PBEsol on HSE06 geometries predicts that an O vacancy (charge 0; 0.7 Å into the amorphous In3GaZn2O8 from the interface; nearest its centre are In at 1.6 Å, In at 2.2 Å and In at 2.4 Å) in a stack of amorphous HfO2/amorphous In3GaZn2O8 heterostructure (remark: atoms' shifts narrowly missed their lab check; one small model of the interface) has an initial-state contribution to the defect-induced O 1s binding-energy shift ΔEB of an individual atom 2.8 Å from the defect center (algebraically lower of 2 distinct shifts at that distance) of 0.08 eV, an initial-state O 1s BE shift due to the defect for the atom with the higher of 2 distinct values 2.8 Å from its center of 0.20 eV, an initial-state O 1s binding energy shift due to the defect, for a single atom 3.0 Å from the defect centre of 0.20 eV, an initial-state O 1s binding energy shift due to the defect, for a single atom 3.1 Å from the defect centre of 0.00 eV, an initial-state contribution to the defect-induced O 1s binding-energy shift ΔEB of an individual atom 3.2 Å from the defect center (algebraically lower of 2 distinct shifts at that distance) of -0.03 eV and a defect-induced ΔEB(O 1s) (initial state, averaged over 2 atoms 3.2 Å from the defect center, higher of 2 distinct values there) of 0.13 eV. PBEsol on HSE06 geometries gives C on O's site with added H (charge +7; 2.8 Å into the amorphous InGaZnO4 from the interface; nearest its centre are O at 1.7 Å, O at 1.7 Å and H at 1.8 Å) in a stack of amorphous Al2O3/amorphous InGaZnO4 heterostructure (remark: atoms' shifts narrowly missed their lab check; one small model of the interface; includes a wider rearrangement of the stack; an unsure alignment; atoms move off their sites) an initial-state O 1s BE shift due to the defect for the atom with the higher of 2 distinct values 3.4 Å from its center of 1.84 eV, an initial-state Zn 2p binding energy shift due to the defect, for a single atom 3.5 Å from the defect centre of 0.55 eV, an initial-state O 1s binding energy shift due to the defect, for a single atom 4.0 Å from the defect centre of 1.02 eV, an initial-state In 3d binding energy shift due to the defect, for a single atom 4.1 Å from the defect centre of 0.76 eV and an initial-state O 1s binding energy shift due to the defect, for a single atom 4.3 Å from the defect centre of 0.54 eV. PBEsol on HSE06 geometries gives a Si dangling bond (backed by three Si, a centre of the Pb family) with added SH (charge 0; 0.3 Å into the amorphous SiO2 from the interface; nearest its centre are S at 0.8 Å, H at 1.2 Å and Si at 1.5 Å) in a stack of SiO2/Si(001) (model 3) (remark: atoms' shifts narrowly missed their lab check; one small model of the interface) an initial-state contribution to the defect-induced O 1s binding-energy shift ΔEB of an individual atom 3.6 Å from the defect center (algebraically lower of 2 distinct shifts at that distance) of -0.09 eV, an initial-state O 1s BE shift due to the defect for the atom with the higher of 2 distinct values 3.6 Å from its center of -0.03 eV, an initial-state contribution to the defect-induced O 1s binding-energy shift ΔEB of an individual atom 3.8 Å from the defect center (algebraically lower of 2 distinct shifts at that distance) of -0.01 eV, an initial-state O 1s BE shift due to the defect for the atom with the higher of 2 distinct values 3.8 Å from its center of 0.06 eV, an initial-state O 1s binding energy shift due to the defect, for a single atom 3.9 Å from the defect centre of 0.00 eV and an initial-state Si 2p binding energy shift due to the defect, for a single atom 4.0 Å from the defect centre of -0.01 eV.